clean (0001) surface of ruthenium, surface Ru atom (bonded to 9 Ru, and to 2 C of the adsorbate; 0.1 Å above the adsorbate-free surface's top heavy atom) beside intact adsorbed hexafluoroacetylacetone (enol), surface concentration Γ = 0.99 nm⁻² by r2SCAN on r2SCAN+rVV10 geometries => Q_Bader of Ru (ground state) 0.07 e, atoms-in-molecules (AIM) charge on Ru with the core vacancy present and its charge counted -0.23 e
bare RuAl(110), surface Ru atom (bonded to 6 Al and 4 Ru, and to C and Co of the adsorbate; 0.2 Å above the adsorbate-free surface's top heavy atom; one of 2 alike) beside reacted dicobalt hexacarbonyl tert-butylacetylene (split into C10H9Co2O4 (on Al and Ru), 2 × CO (on Ru) and H (on Ru)), coverage 1.00 per nm² by r2SCAN on r2SCAN+rVV10 geometries (remark: other products may be lower) => Q_Bader of Ru (ground state) -1.37 e, atoms-in-molecules (AIM) charge on Ru with the core vacancy present and its charge counted -1.34 e